Q: What does TPSS give for the neutral Sr vacancy (VSr) in Al4Sr in I4/mmm, No. 139 (45-atom cell)?
A: The electronic density of states near the Fermi level (within about 0.4 eV) is 0.297 states/eV per atom.